r2SCAN+rVV10 gives sodium orthothiosilicate (Na4SiS4) [No. 114] an E_f of -1.3 eV per atom.
DFT (r2SCAN) gives MoBe12 [I4/mmm] an E_f of -0.1 eV per atom.
r2SCAN+rVV10 gives FeGa2Se4 [P-42m] an E_f of -0.6 eV per atom.
DFT (r2SCAN) gives Ta3C2N [P3m1] an E_f of -0.9 eV per atom.
r2SCAN+rVV10 predicts that TlHg2SbTe4 [No. 164] has an E_f of -0.2 eV per atom.
vdW-DF-cx gives TbLuCl6 [No. 174] an E_f of -2.4 eV per atom.
r2SCAN+rVV10 predicts that LaAuOTe [No. 129] has an E_f of -2.0 eV per atom.
DFT (r2SCAN) predicts that Gd2Pt12B5 [Cm] has an E_f of -0.6 eV per atom.